Calculated properties

We ran PBEsol+D3(BJ) on stibnite Sb₂S₃ (Pnma) and found that its calculated band gap is 1.20 eV. In experiments on Sb2S3 (Pnma), the band gap is 1.7 eV (antimonite). We ran mBEEF on the (110) surface of NiCu3 (P4/mmm) (3.5 Å film) and found that its work function is 4.79 eV. When Ti4MoWSe2Te10 (Cm) is calculated with r²SCAN+rVV10, the mean distance from Mo to its 6 nearest neighbours is 2.705 Å and the mean distance from W to its 6 nearest neighbours is 2.700 Å. We ran DFT-LDA on the (100) facet of Rb₂CuAuCl₆ (I4/mmm) (3.5 Å thick film) (remark: doubtful: it includes the strain energy of another functional's geometry) and found that its surface energy is 0.29 J/m2.